Simulation summary

Calculations on the (0001) surface of Ga15Al16Ge2As31 in R3m with r2SCAN (remark: may be polar) yield a surface energy of 0.99 J/m2.